Relaxed structures from a DFT study of the gas-phase protolysis Cu(dmap)2 + CH3CH(CH3)OH → Cu(CH3CH(CH3)O)(dmap) + Hdmap; Hdmap: 1-dimethylamino-2-propanol, dmap: 1-dimethylamino-2-propoxide

They can include metastable forms and fragments. Learned potentials proposed many of the starting structures.

A free molecule (8 C, 1 Cu, 19 H, 1 N and 2 O atoms, doublet), relaxed in ωB97X-D3(BJ):
31
pbc="F F F"
Cu -0.64 -0.758 -0.124
C 1.731 -2.748 -2.741
H 0.827 -3.241 -3.133
H 2.398 -2.51 -3.587
H 2.246 -3.458 -2.076
C 1.343 -1.491 -1.964
H 2.285 -1.009 -1.615
C 0.612 -0.485 -2.857
H -0.329 -0.925 -3.229
H 0.36 0.432 -2.295
H 1.222 -0.185 -3.725
O 0.572 -1.865 -0.852
C -3.199 1.984 1.307
H -4.197 1.524 1.293
H -3.148 2.686 2.157
H -3.071 2.547 0.369
C -2.136 0.893 1.41
H -2.297 0.36 2.374
O -2.231 0.005 0.336
C -0.729 1.506 1.434
H -0.517 2.069 2.363
H -0.638 2.196 0.58
N 0.278 0.437 1.235
C 0.468 -0.384 2.441
H -0.498 -0.787 2.774
H 0.907 0.217 3.258
H 1.137 -1.222 2.201
C 1.565 0.956 0.762
H 1.417 1.514 -0.173
H 2.021 1.628 1.513
H 2.243 0.114 0.566

The reactants' complex (13 C, 1 Cu, 32 H, 2 N and 3 O atoms, doublet), relaxed in ωB97X-D3(BJ):
51
pbc="F F F"
Cu 0.218 0.649 0.755
C 0.377 1.744 -3.194
H 1.217 1.975 -3.871
H -0.149 2.679 -2.945
H -0.329 1.088 -3.724
C 0.855 1.058 -1.917
H 1.392 0.13 -2.217
O -0.226 0.749 -1.081
C 1.837 1.945 -1.146
H 1.371 2.933 -1.008
H 2.793 2.085 -1.687
N 2.071 1.381 0.196
C 2.969 0.218 0.17
H 3.013 -0.211 1.18
H 2.58 -0.542 -0.521
H 3.984 0.509 -0.158
C 2.577 2.384 1.14
H 1.879 3.232 1.18
H 2.628 1.932 2.138
H 3.573 2.751 0.829
C -0.052 0.65 4.795
H -0.096 1.749 4.736
H 0.934 0.37 5.194
H -0.825 0.3 5.501
C -0.235 0.043 3.405
H -0.2 -1.064 3.52
O 0.763 0.481 2.535
C -1.603 0.418 2.826
H -1.719 1.512 2.896
H -2.443 -0.055 3.371
N -1.653 0.063 1.393
C -1.775 -1.392 1.199
H -0.901 -1.901 1.628
H -2.688 -1.772 1.692
H -1.827 -1.607 0.124
C -2.746 0.755 0.7
H -3.724 0.472 1.131
H -2.612 1.841 0.796
H -2.727 0.493 -0.365
C -1.462 -3.161 -3.564
H -0.77 -3.859 -4.061
H -2.109 -3.735 -2.882
H -2.101 -2.693 -4.328
C -0.703 -2.095 -2.785
H -0.072 -1.525 -3.5
C 0.214 -2.707 -1.724
H 0.688 -1.915 -1.122
H 1.008 -3.317 -2.185
H -0.364 -3.352 -1.042
O -1.659 -1.223 -2.203
H -1.166 -0.464 -1.8
